Calculated properties

Compound & System & Theory & Remark & Result \\
\hline
amorphous Ga-Zn oxide (Ga:Zn = 1:1) & Zn atom (bonded to 4 O; 2.28 Å from the defect) at interstitial H (charge +1; as a hydroxyl; nearest metals Ga at 2.3 Å, Zn at 2.3 Å, Ga at 2.4 Å, Ga at 2.6 Å and Zn at 2.8 Å) & LAK on r²SCAN geometries & such values missed their lab check; a learned potential made the glass; the sign means little, as η is near 1 & quadrupole coupling C_Q of ⁶⁷Zn 15.8 MHz \\
gas-phase dissociative electron attachment e⁻ + WO2(NMe2)2 → WO(NMe2)2 + O⁻ & - & PBE0-D3(BJ)//ωB97X-D3(BJ) & not checked against measurements & thermochemical threshold energy at 0 K 5.76 eV \\
amorphous Si3N4 with 4.3 NH2 and 4.3 NH per nm² & reaction Ru(chd)(CO)3 → Ru(chd)(CO)2* + CO (Ru(chd)(CO)3 = tricarbonyl(1,3-cyclohexadiene)ruthenium) at a full inhibitor layer of acetylacetone (enol) (bound by Hacac + NH2* → C5H7O2* + NH3; 3.4 per nm²), less one molecule per cell,, 1.16 nm² cell & rev-vdW-DF2//r²SCAN+rVV10 & not checked against measurements; its edge-sharing tetrahedra may be unusually reactive; one patch of a glass that a learned potential made; the slab has a lower form & reaction energy (from the separated reactants to the adsorbed products) 1.79 eV; reaction energy (from the separated reactants to the separated products) 1.58 eV \\
two-atom system of uncharged He and Tc in free space & best candidate found for the electronic ground state & scalar-relativistic r²SCAN & - & highest occupied orbital energy (0.07 Å apart) -3.03 eV; highest occupied orbital energy (0.1 Å apart) -4.50 eV; highest occupied orbital energy (0.125 Å apart) -4.51 eV; highest occupied orbital energy (0.15 Å apart) -4.53 eV; highest occupied orbital energy (0.2 Å apart) -4.58 eV; highest occupied orbital energy (0.25 Å apart) -4.60 eV \\
aluminum arsenide AlAs & tin at the arsenic position (SnAs), defects of charge -1 at 1 × 10²⁰ cm⁻³, no scattering by free electrons or holes & r²SCAN + T-matrix and Boltzmann transport & this method missed its lab check on dopants that give free carriers; the defect's scattering is probably a little low & lattice thermal conductivity at 200 K 61.9 W/(m K); lattice thermal conductivity at 400 K 34.7 W/(m K); lattice thermal conductivity at 600 K 24.5 W/(m K) \\
amorphous SiO2 film surface with an areal OH density of 4.1/nm² & reaction O-[C6H15Si]* + Ru(EtCp)2 → O-Ru(EtCp)* + [C6H15Si]EtCp (Ru(EtCp)2 = bis(ethylcyclopentadienyl)ruthenium) at a full inhibitor layer of butyl(dimethylamino)dimethylsilane (bound by SiMe2(nBu)(NMe2) + H* → SiC6H15* + C2H7N; 2.1 per nm²), less one molecule per cell,, in-plane cell area 1.45 nm², pressure of the gas 10 Pa & transition-state theory on ωB97M-V//r²SCAN+rVV10 & not checked against measurements; a higher saddle may lie on the way; from a constrained structure, not a true saddle; one patch of a glass that a learned potential made; the slab has a lower form; with estimated vibrations & log10 of the net rate per site in s⁻¹, ignoring competing reactions (150 °C) -40.8; log10 of the net rate per site in s⁻¹, ignoring competing reactions (250 °C) -33.4; log10 of the net rate per site in s⁻¹, ignoring competing reactions (350 °C) -28.4 \\
h-BN & palladium at the boron position (PdB) & r²SCAN+rVV10 & - & distance from the Pd atom to its nearest neighbour, N (charge -2) 2.09 Å; displacement of the Pd atom from the lattice site (charge -2) 1.09 Å; distance from the Pd atom to its nearest neighbour, N (charge -3) 2.12 Å; displacement of the Pd atom from the lattice site (charge -3) 1.42 Å \\
loss of one H atom from adsorbed CH3CHCH3 to the surface, forming CH3CCH3* and H*, on Si-terminated NiSi2(111) & - & optB88-vdW//rev-vdW-DF2 & not checked against measurements & reaction energy (each species adsorbed separately) 1.10 eV \\
the gas-phase dissociation InH(OMe)⁻ → InH + OCH3⁻ & - & ωB97M-V//ωB97X-D3(BJ) & not checked against measurements & dissociation energy at 0 K 2.14 eV \\
uncovered TiN(100) vs. amorphous Si3N4 functionalized with NH2 at 4.3/nm² and NH at 4.3/nm² & initial uptake of tricarbonyl(trimethylenemethane)ruthenium after the inhibitor hexafluoroacetylacetone (enol) (100 Pa; a layer with a one-molecule gap in each cell wherever it stays), precursor pressure of 10 Pa & transition-state theory on optB88-vdW//r²SCAN+rVV10 (no better than guessing on published processes) & r2SCAN+rVV10 missed its lab check on sticking probabilities; first steps on ideal surfaces, not a film's selectivity; one patch of a glass that a learned potential made; the limits are for a further step that takes 1 s or no time; the slab has a lower form; this approach missed its lab check on selectivity; uptake on Si3N4 may be too low; uptake on TiN(100) is rough & lower limit of log10 of the uptake rate on TiN(100) over that on Si3N4 (150 °C) -15.1; lower limit of log10 of the uptake rate on TiN(100) over that on Si3N4 (250 °C) -14.7; lower limit of log10 of the uptake rate on TiN(100) over that on Si3N4 (350 °C) -14.4; upper limit of log10 of the uptake rate on TiN(100) over that on Si3N4 (150 °C) -3.9; upper limit of log10 of the uptake rate on TiN(100) over that on Si3N4 (250 °C) -1.0; upper limit of log10 of the uptake rate on TiN(100) over that on Si3N4 (350 °C) 0.0 \\
InGaZnO4 with an amorphous structure & O atom (bonded to 1 In and 2 Ga; 3.55 Å from the defect) at interstitial H (charge -1; as a hydroxyl; nearest metals Ga at 2.6 Å, Zn at 2.6 Å, Zn at 2.8 Å, In at 2.9 Å and In at 3.1 Å) & r²SCAN & not checked against measurements; a learned potential made the glass; metals trap two of the electrons, and in HSE06 such forms are almost never as stable as charge +1; without the cell's charged background, about 0.2 eV higher per unit of positive charge; with the core hole its sign may differ & initial-state O 1s binding-energy shift (relative to its element's mean in the defect-free film) 0.27 eV; initial-state O 1s binding-energy shift (relative to the same atom without the defect) 0.15 eV \\
Mo(110) with 3.6×10¹⁴ F/cm² on its terrace & etch step *MoOF2 + *F → MoOF3(g) (the Mo is an adatom, and takes F from the terrace), cell area 1.12 nm² & r²SCAN+rVV10 & - & Mo-F distance at the transition state (a bond that the reaction forms) 2.30 Å; Mo-F distance at the transition state (a bond that the reaction breaks, shortest of 3) 2.07 Å; Mo-F distance at the transition state (a bond that the reaction breaks, longest of 3) 3.67 Å; lower bound on the transition state's imaginary frequency 95 cm-1 \\
a-ZrO2 with Pt(111) top and bottom electrodes & Zr atom (bonded to 5 O at 2.04 to 2.15 Å and 2 Pt at 2.83 to 3.41 Å; 2.5 Å into the amorphous ZrO2 from the electrode's outer plane) in a stack & PBEsol ΔSCF on r²SCAN geometries & atoms' shifts narrowly missed their lab check; one small model of the interface; the oxide's binding energies are probably too high & difference of the Zr 3d binding energy from that of gaseous ZrF4 (the solid's counted from the Fermi level, and the gas's from the vacuum level) -10.13 eV \\
adatom of S on the Se face of free-standing Janus 2H-MoSSe monolayer & - & HSE & such values missed their lab check & transition level above valence band (0/-1) 2.40 eV; transition level below conduction band (0/-1) -0.29 eV; transition level relative to the vacuum level (0/-1) -3.67 eV \\
calcium-doped HfO2 in the polar Pca2_1 phase, Ca on 3.12% of cation sites with compensating V_O on 1.56% of O sites & (111) thin film under -2% biaxial strain, one quasirandom Hf31CaO63 supercell & HSE06 on r²SCAN+rVV10 geometries & not checked against measurements & calculated band gap (counting any defect levels) 5.27 eV \\
t-ZrO2:Ge (P42/nmc, Ge/total cations = 12.5%, dopants grouped on neighboring cation sites) & σ = 0, Zr28Ge4O64 supercell & r²SCAN & the same calculation in r2SCAN+rVV10 missed its lab check & mean static permittivity (at fixed strain) 39.2; lowest principal static permittivity (at fixed strain) 18.9; middle principal static permittivity (at fixed strain) 46.0; highest principal static permittivity (at fixed strain) 52.8 \\
NiSi(010) (bare, space group Pnma, shortest axis b) & reaction HfCl4 → HfCl3* + Cl* (with further changes of bonds), in-plane cell area 1.13 nm², pressure of the gas 10 Pa & transition-state theory on optB88-vdW//r²SCAN+rVV10 & r2SCAN+rVV10 missed its lab check on sticking probabilities; includes a rearrangement of the surface; other bonds change too; the product can fall back, so it assumes a further step that takes 1 s; the product is barely a minimum; the slab has a lower form & log10 of the net rate per site in s⁻¹, ignoring competing reactions (150 °C) -3.1; log10 of the net rate per site in s⁻¹, ignoring competing reactions (250 °C) -2.4; log10 of the net rate per site in s⁻¹, ignoring competing reactions (350 °C) -3.6; log10 of the net rate per site in s⁻¹, ignoring competing reactions (450 °C) -4.9 \\
bare Cu(111) slab & tetrakis(tert-butoxo)hafnium adsorbed on a full inhibitor layer of 3-hexyne (bound by hexyne → C6H9* + ½ H2; 2.7 per nm²), less one molecule per cell,, supercell area of 1.48 nm² & transition-state theory on rev-vdW-DF2//r²SCAN+rVV10 & not checked against measurements; with estimated vibrations & log10 of the rate constant of molecular desorption in s⁻¹ (150 °C) 11.8 \\
gas-phase dissociative ionization e⁻ + SiPh(OMe)2 → Si(OMe)2 + Ph⁺ + 2 e⁻ & - & B2GP-PLYP-D3(BJ)//ωB97X-D3(BJ) & not checked against measurements & thermochemical threshold energy at 0 K 10.37 eV \\
m-ZrO2(-111) hydroxylated with 4.5 bridging OH nm⁻² & reaction O-[C5H13O2Si]* + MoO2Cl2 → O-MoO2Cl* + [C5H13O2Si]Cl* at a full inhibitor layer of trimethoxy(propyl)silane (bound by Si(nPr)(OMe)3 + H* → SiC5H13O2* + CH4O; 2.3 per nm²), less one molecule per cell,, in-plane cell area 1.33 nm², pressure of the gas 10 Pa & transition-state theory on rev-vdW-DF2//r²SCAN+rVV10 & not checked against measurements; the product can fall back, so it assumes a further step that takes 1 s; with estimated vibrations & log10 of the net rate per site in s⁻¹, ignoring competing reactions (250 °C) -9.5; log10 of the net rate per site in s⁻¹, ignoring competing reactions (400 °C) -7.5; log10 of the net rate per site in s⁻¹, ignoring competing reactions (550 °C) -8.3 \\
Cl-covered Si(001)-2×1 & reaction H(g) + Cl* → HCl(g) (abstraction by a radical) at a surface Si atom, 2.36 nm² cell & r²SCAN+rVV10 & not checked against measurements & adsorption energy before reaction (negative if bound) -0.07 eV; reaction energy (from the separated reactants to the separated products) -0.37 eV; reaction energy (from the separated reactants to the adsorbed products, before desorption) -0.55 eV; desorption energy of the gaseous product 0.18 eV \\
H-covered InN(0001)-(2×2) surface with N adatoms & reaction H* + H* → H2(g) (recombinative desorption) at an adatom and the nearest rest atom (N-H and In-H), surface supercell of 1.30 nm² & rev-vdW-DF2//r²SCAN+rVV10 & r2SCAN+rVV10 missed its lab check on barriers & activation barrier 2.53 eV; reverse barrier (from the adsorbed products) 0.30 eV \\
Ga2O3 with an amorphous structure & Ga atom (neighbours O at 1.85, 1.85, 1.88 and 1.89 Å; nearest metal Ga at 2.97 Å; 5.01 Å from the defect) at an O vacancy holding one H (charge 0; as H on metal; the missing O was bonded to 3 Ga; nearest metals Ga at 1.7 Å, Ga at 1.9 Å, Ga at 2.5 Å, Ga at 3.3 Å and Ga at 3.3 Å) & HSE06 on r²SCAN geometries & a learned potential made the glass; this form is never the stable one in HSE06 & net s spin on the atom (in its PAW sphere) 0.005 electrons; net p spin on the atom (in its PAW sphere) 0.005 electrons; net d spin on the atom (in its PAW sphere) 0.002 electrons \\
the gas-phase reaction GeCl4(OH2) → GeCl4 + H2O & - & PBE0-D3(BJ) & not checked against measurements; a ligand is only loosely held & bond dissociation enthalpy at 298 K 5.5 kJ/mol; reaction entropy at 298 K and 1 bar 84 J/(mol K) \\